DFT results

BeZnSn<sub>2</sub>As<sub>4</sub> (No. 82)
functional: r2SCAN
density: 5.35 g/cm³
energy above competing phases: 5 meV/atom
cohesive energy: 3.16 eV/atom

delafossite copper gallium oxide
functional: r²SCAN+rVV10
density: 6.36 g/cm³
energy above competing phases: -10 meV/atom
cohesive energy: 4.77 eV/atom
experiment: density = 6.034 g/cm³ (X-ray)

OsGe<sub>32</sub>Si<sub>31</sub> (No. 215)
functional: r2SCAN
density: 4.12 g/cm³
energy above competing phases: 68 meV/atom
cohesive energy: 4.28 eV/atom

Ag<sub>2</sub>CdSiTe<sub>2</sub>S<sub>2</sub> (No. 5)
functional: r²SCAN+rVV10
density: 5.42 g/cm³
energy above competing phases: 93 meV/atom
cohesive energy: 3.31 eV/atom